According to a collision-limit estimate on CCSD(T)//PBE0-D3(BJ), the gas-phase reaction SeCl(NEtMe) → SeCl + NEtMe (remark: not checked against measurements) has an upper bound on log10(k∞/s⁻¹) at 200 °C of -7.1, an upper bound on log10(k∞/s⁻¹) at 300 °C of -2.6 and an upper bound on log10(k∞/s⁻¹) at 400 °C of 0.6.

At the a collision-limit estimate on ωB97M(2)//PBE0-D3(BJ) level, the gas-phase reaction Ti(NMe2)3(OEt) → Ti(NMe2)3 + OEt (remark: not checked against measurements) shows an upper bound on log10(k∞/s⁻¹) at 200 °C of -30.0, an upper bound on log10(k∞/s⁻¹) at 300 °C of -21.3 and an upper bound on log10(k∞/s⁻¹) at 400 °C of -15.2.

At the a collision-limit estimate on ωB97M-V//PBE0-D3(BJ) level, the gas-phase reaction [Sn(NH2)2]2 → 2 Sn(NH2)2 (remark: not checked against measurements) shows an upper bound on log10(k∞/s⁻¹) at 200 °C of 4.5, an upper bound on log10(k∞/s⁻¹) at 300 °C of 7.1 and an upper bound on log10(k∞/s⁻¹) at 400 °C of 9.0.

At the a collision-limit estimate on CCSD(T)//PBE0-D3(BJ) level, the gas-phase reaction SnMe3(OMe) → SnMe3 + OMe (remark: not checked against measurements) shows an upper bound on log10(k∞/s⁻¹) at 200 °C of -20.3, an upper bound on log10(k∞/s⁻¹) at 300 °C of -13.5 and an upper bound on log10(k∞/s⁻¹) at 400 °C of -8.8.

According to a collision-limit estimate on r2SCAN-D4//PBE0-D3(BJ), the gas-phase reaction Zr(NMe2)3(O2CH) → Zr(NMe2)3 + O2CH (remark: not checked against measurements; the functionals disagree widely) has an upper bound on log10(k∞/s⁻¹) at 200 °C of -36.6, an upper bound on log10(k∞/s⁻¹) at 300 °C of -26.9 and an upper bound on log10(k∞/s⁻¹) at 400 °C of -20.0.

According to a collision-limit estimate on PBE0-D3(BJ), the gas-phase reaction SbH2(NCO) → SbH2 + NCO (remark: not checked against measurements) has an upper bound on log10(k∞/s⁻¹) at 200 °C of -16.4, an upper bound on log10(k∞/s⁻¹) at 300 °C of -10.5 and an upper bound on log10(k∞/s⁻¹) at 400 °C of -6.3.

According to a collision-limit estimate on ωB97M-V//PBE0-D3(BJ), the gas-phase reaction [YF3]2 → 2 YF3 (remark: not checked against measurements) has an upper bound on log10(k∞/s⁻¹) at 200 °C of -9.5, an upper bound on log10(k∞/s⁻¹) at 300 °C of -4.6 and an upper bound on log10(k∞/s⁻¹) at 400 °C of -1.2.

According to a collision-limit estimate on ωB97M-V//PBE0-D3(BJ), the gas-phase reaction Hf(OMe)4(NH2Me) → Hf(OMe)4 + MeNH2 (remark: not checked against measurements) has an upper bound on log10(k∞/s⁻¹) at 200 °C of 9.6, an upper bound on log10(k∞/s⁻¹) at 300 °C of 10.9 and an upper bound on log10(k∞/s⁻¹) at 400 °C of 11.8.

At the a collision-limit estimate on PBE0-D3(BJ) level, the gas-phase reaction InF → In + F (remark: not checked against measurements; spin-orbit coupling is treated only roughly) shows an upper bound on log10(k∞/s⁻¹) at 200 °C of -41.0, an upper bound on log10(k∞/s⁻¹) at 300 °C of -31.2 and an upper bound on log10(k∞/s⁻¹) at 400 °C of -24.3.

At the a collision-limit estimate on r2SCAN-D4//PBE0-D3(BJ) level, the gas-phase reaction SnMe3Br → SnMe3 + Br (remark: not checked against measurements) shows an upper bound on log10(k∞/s⁻¹) at 200 °C of -22.6, an upper bound on log10(k∞/s⁻¹) at 300 °C of -15.8 and an upper bound on log10(k∞/s⁻¹) at 400 °C of -10.9.

At the a collision-limit estimate on ωB97M(2)//PBE0-D3(BJ) level, the gas-phase reaction Zn(allyl)Me → ZnMe + allyl (remark: not checked against measurements) shows an upper bound on log10(k∞/s⁻¹) at 200 °C of -9.9, an upper bound on log10(k∞/s⁻¹) at 300 °C of -5.1 and an upper bound on log10(k∞/s⁻¹) at 400 °C of -1.8.

According to a collision-limit estimate on ωB97M(2)//PBE0-D3(BJ), the gas-phase reaction InH3(AsH3) → InH3 + AsH3 (remark: not checked against measurements) has an upper bound on log10(k∞/s⁻¹) at 200 °C of 12.0, an upper bound on log10(k∞/s⁻¹) at 300 °C of 12.6 and an upper bound on log10(k∞/s⁻¹) at 400 °C of 13.0.

At the a collision-limit estimate on CCSD(T)//PBE0-D3(BJ) level, the gas-phase reaction BMe2(NH2) → BMe2 + NH2 (remark: not checked against measurements) shows an upper bound on log10(k∞/s⁻¹) at 200 °C of -43.1, an upper bound on log10(k∞/s⁻¹) at 300 °C of -32.2 and an upper bound on log10(k∞/s⁻¹) at 400 °C of -24.5.

According to a collision-limit estimate on ωB97M(2)//PBE0-D3(BJ), the gas-phase reaction CoCp(CO)(CNMe) → CoCp(CO) + CNMe (CNMe: methyl isocyanide) (remark: not checked against measurements; far from the other functionals) has an upper bound on log10(k∞/s⁻¹) at 200 °C of -14.8, an upper bound on log10(k∞/s⁻¹) at 300 °C of -9.0 and an upper bound on log10(k∞/s⁻¹) at 400 °C of -5.0.

At the a collision-limit estimate on CCSD(T)//PBE0-D3(BJ) level, the gas-phase reaction In(OEt)3 → In(OEt)2 + OEt (remark: not checked against measurements) shows an upper bound on log10(k∞/s⁻¹) at 200 °C of -13.1, an upper bound on log10(k∞/s⁻¹) at 300 °C of -7.3 and an upper bound on log10(k∞/s⁻¹) at 400 °C of -3.2.

At the a collision-limit estimate on PBE0-D3(BJ) level, the gas-phase reaction TaF → Ta + F (remark: not checked against measurements; spin-orbit coupling is treated only roughly) shows an upper bound on log10(k∞/s⁻¹) at 200 °C of -45.4, an upper bound on log10(k∞/s⁻¹) at 300 °C of -34.8 and an upper bound on log10(k∞/s⁻¹) at 400 °C of -27.3.